DFT results

Within hybrid DFT (HSE06), oxygen difluoride (space group Pnma, no. 62) is found to have a calculated E$_g$ of 5.54 eV.
Within r2SCAN+rVV10, NdDy (space group R3m, no. 160) is found to have a crystallographic density D$_x$ of 7.64 g/cm^3 and a N(E$_F$) of 0.98 per eV per atom.
CaBi$_2$O$_6$ (space group P-31m, no. 162) (temperature: 300, carriers: electrons, doping: 19) was studied in DFT (r2SCAN), where its AMSET electron mobility along the second-best axis at 300 K equals 83 cm²/Vs, its polar optical phonon (POP) fraction of intrinsic electron scattering at 300 K equals 97 %, its inverse electron lifetime due to polar phonons in the impurity-free crystal at 300 K equals 55.7 per ps, its AMSET-calculated mobility at 300 K for an electron concentration of 10¹⁹ cm⁻³ equals 76 cm²/Vs, its electron conductivity σ$_n$ at 300 K (10¹⁹ electrons/cm³, AMSET) equals 122 S/cm and its AMSET-calculated best-axis power factor (PF) at 300 K, maximized over electron concentration equals 4.0 μW/(cm K²).
a (110)-oriented Zn$_3$BeTe$_4$ surface (space group I-42m, no. 121) was studied in r2SCAN+rVV10, where its γ$_{surf}$ equals 0.47 J/m^2.
perovskite SrBiO$_3$ was studied in r2SCAN+rVV10, where its ΔH$_f$ equals -2.06 eV atom⁻¹.
Within DFT (r2SCAN), DyPdSn (space group Pnma, no. 62) is found to have a ΔH$_f$ of -0.99 eV atom⁻¹.
Within the study of doping limits (r2SCAN, against HSE06's band edges), indium sulphide (space group R-3c, no. 167) is found to have an n-type Fermi-level limit below E$_C$ of -1.07 eV and a VBM-referenced Fermi energy at the hole-doping limit of 0.74 eV.
Within r2SCAN+rVV10, MgPt$_7$Si$_2$ (space group I4/mmm, no. 139) is found to have a crystallographic density D$_x$ of 15.76 g/cm^3, a formation energy with respect to competing phases of -20 meV atom⁻¹, a cohesive energy of 6.14 eV atom⁻¹ and a N(E$_F$) of 0.44 per eV per atom.
Rh$_5$Al$_2$Si (space group Pbam, no. 55) was studied in r2SCAN, from the Fermi surface, where its mean plasma energy ħω_p equals 2.68 eV.
PbZr$_4$Se$_8$ (space group R-3m, no. 166) was studied in r2SCAN+rVV10, where its bulk modulus B$_0$ equals 40 GPa.
Within r2SCAN+rVV10, ZrI4 (space group P2/c) is found to have a magnetic moment per atom of 0.00 μB/atom.
Within r2SCAN+rVV10, Rb$_2$TaNiS$_4$ (space group C2/c, no. 15) is found to have an average volume per atom of 27.2 Å3/atom.